First-principles data

Within r²SCAN+rVV10, CoNiAgCu (space group Pmm2) is found to have a formation enthalpy of 0.27 eV per atom.
MgMnPd6 (space group I4mm) was studied in PET-OMat-S (machine-learned potential), where its formation enthalpy equals -0.36 eV per atom.
NbRh2Co (space group Ama2) was studied in GGA-PBEsol, where its formation enthalpy equals -0.40 eV per atom.
Within GGA-PBEsol, Ti5Mo4Ru (space group P4/mmm) is found to have a formation enthalpy of -0.20 eV per atom.
AuH4WNTe4 (space group I-4) was studied in rev-vdW-DF2, where its formation enthalpy equals -0.07 eV per atom.
Rb8SeSTe2 (space group P2/m) was studied in HSE, where its formation enthalpy equals -1.11 eV per atom.
Within GGA-PBEsol, HfZrTi2Pd4Cu4Al4 (space group I-42m) is found to have a formation enthalpy of -0.58 eV per atom.
Nb4W3Mo2 (space group P-3m1) was studied in MS1, where its formation enthalpy equals -0.11 eV per atom.
Within MS2, Zn2Cd2SSe2Te (space group Amm2) (remark: doubtful: it includes the strain energy of another functional's geometry) is found to have a formation enthalpy of -0.53 eV per atom.
Within SevenNet-l3i5 (machine-learned potential), AuYO2 (space group R-3m) is found to have a formation enthalpy of -2.22 eV per atom.
ScIrNiGe2 (space group I-4m2) was studied in OFR2 (remark: doubtful: it includes the strain energy of another functional's geometry), where its formation enthalpy equals -0.57 eV per atom.
CdSn3Se2Te2 (space group R3m) was studied in DFT-LDA (remark: doubtful: it includes the strain energy of another functional's geometry), where its formation enthalpy equals -0.37 eV per atom.
Within r²SCAN, In4Al3As4P3 (space group R3m) is found to have a formation enthalpy of -0.47 eV per atom.
Within rev-vdW-DF2, In4Ga4Se7Te (space group P3m1) is found to have a formation enthalpy of -0.47 eV per atom.
1T-PdS2 was studied in RPA@r²SCAN, where its formation enthalpy equals -0.28 eV per atom. When PdS2 (Pbca) is measured, the formation enthalpy is -19.4 kcal/mol (298 K).
Within RPA@r²SCAN, HfTiTa2Si4 (space group Pmmm) is found to have a formation enthalpy of -0.30 eV per atom.